{"compound": "SrCu2GeSe4", "space_group": "P3221", "method": "HSE", "calculated E_g [eV]": 1.64}